Task: estimate the LDA result for YPdAs [F4̄3m, #216].
Answer: enthalpy of formation -1.14 eV per atom

Task: estimate the r²SCAN result for ordered PbS₀.₅Se₀.₅ [C2/m, #12] (remark: without LO-TO splitting).
Answer: highest phonon wavenumber at q = 0 (without LO–TO splitting) 203 cm⁻¹

Q: What does HSE give for TiWNbC₃ [P3m1, #156]?
A: The enthalpy of formation is -0.54 eV per atom.

Task: estimate the SevenNet-l3i5+D3(BJ) (machine-learned potential) result for ZnHgPb₂O₆ [R3, #146].
Answer: lowest q = 0 optical phonon frequency ν_opt (minus sign if imaginary) 49.73 cm⁻¹